DFT results

Calculations on the (110) facet of orthorhombic GaCr2V2Se8 (Imm2) (film thickness 10.1 Å) with r2SCAN yield an average nearest-neighbour interatomic distance of 2.411 Å, a slab thickness d between the centres of the outermost atoms of 8.170 Å and a shortest interatomic contact of 2.305 Å.

With r2SCAN, we obtain for the (100) facet of orthorhombic AgAu2 (Cmcm) (film thickness 6.1 Å) an average nearest-neighbour interatomic distance of 2.855 Å, a slab thickness d between the centres of the outermost atoms of 4.123 Å and a shortest interatomic contact of 2.844 Å.